When WMoC [P-3m1] is calculated with MACE-MPA-0 (machine-learned potential) (remark: without LO-TO splitting), the maximum zone-center phonon frequency (no LO-TO splitting) is 457 cm^-1.